Simulation summary

Task: estimate the RPBE//rev-vdW-DF2 result for CH₃CH₂OH on F-precovered Rh(111) (9.9 F/nm²) (supercell area of 1.01 nm²) (remark: the same calculation in rev-vdW-DF2 missed its lab check on clean surfaces).
Answer: adsorption energy ΔE_ads (exothermic negative) -0.78 eV and coverage-induced change in adsorption energy from the clean surface (positive if weaker) -0.82 eV

Q: What does HSE06-D3//r2SCAN+rVV10 give for Hf(NEtMe)4 adsorbed on bare bixbyite Y2O3(111) (coverage 0.52 per nm², intact) (remark: not checked against measurements)?
A: The adsorbate binding energy E_b (more negative = stronger binding) is -3.60 eV.

Q: What does rev-vdW-DF2 give for (CH3)2NNH2 adsorbed on Mo(110) precovered with 2.3 (EtCp) per nm² (1.75 nm² cell) (remark: this method missed its lab check on clean surfaces)?
A: The adsorption energy ΔE_ads (exothermic negative) is -0.87 eV.

Task: estimate the RPBE-D3//r2SCAN+rVV10 result for EtOH adsorbed on GaN(0001), with three F for every four top Ga atoms (molecular adsorbate, areal density 0.95 nm⁻²) (remark: not checked against measurements; the slab has an unscreened polarization field; a bond of the surface opens).
Answer: adsorbate binding energy E_b (more negative = stronger binding) -1.81 eV

Task: estimate the ωB97M-V//r2SCAN+rVV10 result for C₂H₆ on aminated m-HfO₂(001) (3.8 bridging NH₂ and 3.8 bridging OH per nm²) (molecular adsorbate, areal density 0.95 nm⁻²) (remark: not checked against measurements; the surface is metastable, as it has a lower form).
Answer: adsorbate binding energy E_b (more negative = stronger binding) -0.35 eV

Task: estimate the r2SCAN+rVV10//rev-vdW-DF2 result for WCl₆ on the Si-terminated tetragonal WSi₂(112) surface at an initial I coverage of 4.8 atoms/nm² (supercell area of 1.24 nm²) (remark: the same calculation in rev-vdW-DF2 missed its lab check on clean surfaces; the layer rearranges into a higher form than its reference, and a lower one may exist).
Answer: adsorption energy ΔE_ads (exothermic negative) -0.61 eV

Task: estimate the r2SCAN+rVV10 result for EtOH adsorbed on hydroxylated tetragonal SrTiO3(001), SrO-ended, with 3.3 OH that bridge two Sr and 3.3 lattice OH per nm² (coverage 0.83 per nm², intact) (remark: not checked against measurements; the real surface's reconstruction is left out; the surface is metastable, as it has a lower form; at best metastable, as a reacted form is lower in r2SCAN+rVV10).
Answer: adsorbate binding energy E_b (more negative = stronger binding) -1.13 eV

Task: estimate the RPBE//rev-vdW-DF2 result for Al(N(CH3)2)3 adsorbed on Al/Sc-terminated Al3Sc(111) precovered with 2.0 acac per nm² (2.03 nm² cell, acac: acetylacetonate) (remark: the same calculation in rev-vdW-DF2 missed its lab check on clean surfaces; the layer rearranges into a higher form than its reference, and a lower one may exist).
Answer: adsorption energy ΔE_ads (exothermic negative) 0.42 eV and coverage-induced change in adsorption energy from the clean surface (positive if weaker) 0.74 eV

Q: What does r2SCAN+rVV10 give for aniline adsorbed on fluorinated α-Al2O3(1-102), with 8.2 terminal F and 8.2 bridging F per nm² (molecular adsorbate, areal density 0.82 nm⁻²) (remark: not checked against measurements; the surface is metastable, as it has a lower form; a bond of the surface opens)?
A: The adsorbate binding energy E_b (more negative = stronger binding) is -2.47 eV.

Q: What does optB88-vdW//rev-vdW-DF2 give for Ru(cod)(CO)3 adsorbed on Ru(0001) precovered with 7.5 O per nm² (1.59 nm² cell, cod: 1,5-cyclooctadiene) (remark: the same calculation in rev-vdW-DF2 missed its lab check on clean surfaces; a ligand is bound by another atom than usual)?
A: The adsorption energy ΔE_ads (exothermic negative) is -2.82 eV and the coverage-induced change in adsorption energy from the clean surface (positive if weaker) is 1.12 eV.

Q: What does r2SCAN+rVV10 give for ZrCl4 adsorbed on bare Ag(111) (coverage 0.87 per nm², intact) (remark: this method missed its lab check)?
A: The adsorbate binding energy E_b (more negative = stronger binding) is -0.84 eV.

Q: What does rev-vdW-DF2 give for NbCl₅ adsorbed on the Si-terminated (101̄2) face of NbSi₂ after preadsorption of 6.5 CH₃ species per nm² (supercell area of 1.53 nm²) (remark: this method missed its lab check on clean surfaces; the surface itself rearranges; includes a transfer of charge that depends on the cell, and is probably overstated; may include a further rebuilding of the surface)?
A: The adsorption energy ΔE_ads (exothermic negative) is -0.95 eV.

Q: What does RPBE-D3//r2SCAN+rVV10 give for the GeH₄/In₀.₅Ga₀.₅As(110) adsorption system with a bare substrate (molecular adsorbate, areal density 0.69 nm⁻²) (remark: the same calculation in r2SCAN+rVV10 missed its lab check; the alloy is an ordered stand-in)?
A: The adsorbate binding energy E_b (more negative = stronger binding) is -0.26 eV.

Task: estimate the r2SCAN+rVV10//rev-vdW-DF2 result for CH3 adsorbed on Si-terminated CoSi2(111) precovered with 0.7 iPr-dad per nm² (1.49 nm² cell, iPr-dad: 1,4-diisopropyl-1,4-diazabutadiene) (remark: the same calculation in rev-vdW-DF2 missed its lab check on clean surfaces).
Answer: adsorption energy ΔE_ads (exothermic negative) -2.32 eV

Q: What does rev-vdW-DF2 give for chd adsorbed on Ir(111) precovered with 1.9 (MeCp) per nm² (1.61 nm² cell, chd: 1,3-cyclohexadiene) (remark: this method missed its lab check on clean surfaces)?
A: The adsorption energy ΔE_ads (exothermic negative) is -2.17 eV.

Task: estimate the r2SCAN+rVV10 result for SiH2(NHtBu)2 adsorbed on 4H-SiC(0001), with one H on each top Si atom (molecular adsorbate, areal density 0.64 nm⁻²) (remark: not checked against measurements).
Answer: adsorbate binding energy E_b (more negative = stronger binding) -0.49 eV

Task: estimate the rev-vdW-DF2 result for SiCl₄ adsorbed on Si-terminated NiSi₂(111) precovered with 5.2 Cl per nm² (supercell area of 1.15 nm²) (remark: this method missed its lab check on clean surfaces).
Answer: adsorption energy ΔE_ads (exothermic negative) -0.54 eV and coverage-induced change in adsorption energy from the clean surface (positive if weaker) -0.14 eV

Task: estimate the rev-vdW-DF2 result for I2 on aluminum-terminated D0₂₃-structured ZrAl₃(110) (remark: this method missed its lab check; some starts fell apart, so it may be short-lived).
Answer: adsorption energy ΔE_ads (exothermic negative) -1.55 eV and ΔE_form (ref. HI(g) and H₂(g)) -1.53 eV

Q: What does rev-vdW-DF2 give for CH₃CH₂CH₂CH₃ adsorbed on Al/Cu-terminated θ-CuAl₂(101) (remark: this method missed its lab check)?
A: The adsorption energy ΔE_ads (exothermic negative) is -0.34 eV and the ΔE_form (ref. CH₄(g) and H₂(g)) is 1.62 eV.

Task: estimate the r2SCAN+rVV10//rev-vdW-DF2 result for Ti(N(CH3)2)2Cl2 adsorbed on Al-terminated Al3Ti(110) precovered with 7.1 CH3 per nm² (supercell area of 1.4 nm²) (remark: the same calculation in rev-vdW-DF2 missed its lab check on clean surfaces; an adsorbed state may be short-lived; the layer has a lower arrangement that the search missed; the layer is metastable).
Answer: adsorption energy ΔE_ads (exothermic negative) -0.51 eV

Q: What does r2SCAN+rVV10//rev-vdW-DF2 give for SiH₃CH₃ adsorbed on the Si-terminated TaSi₂(101̄2) surface precovered with 11.8 Si atoms/nm² (supercell area of 1.53 nm²) (remark: the same calculation in rev-vdW-DF2 missed its lab check on clean surfaces)?
A: The adsorption energy ΔE_ads (exothermic negative) is -0.40 eV.

Q: What does rev-vdW-DF2 give for Si-terminated HfSi(210) (lattice constants b < c < a) with adsorbed C₂H₄ (remark: this method missed its lab check)?
A: The adsorption energy ΔE_ads (exothermic negative) is -0.83 eV and the ΔE_form (ref. CH₄(g) and H₂(g)) is 1.53 eV.

Task: estimate the r2SCAN+rVV10//rev-vdW-DF2 result for CH₃CHO* on Al/Ru-terminated RuAl(110) (remark: the same calculation in rev-vdW-DF2 missed its lab check; the slab's lower magnetic state isn't used).
Answer: adsorption energy ΔE_ads (exothermic negative) -1.81 eV and formation energy w.r.t. CH₄(g) + H₂O(g) + H₂(g) 1.06 eV

Task: estimate the r2SCAN+rVV10//rev-vdW-DF2 result for the SiH₂I₂/CoSi(100) adsorption system (Co/Si-terminated, 4.3 PF₃/nm² preadsorbed) (supercell area of 1.17 nm²) (remark: the same calculation in rev-vdW-DF2 missed its lab check on clean surfaces; the slab's lower magnetic state isn't used).
Answer: adsorption energy ΔE_ads (exothermic negative) -1.05 eV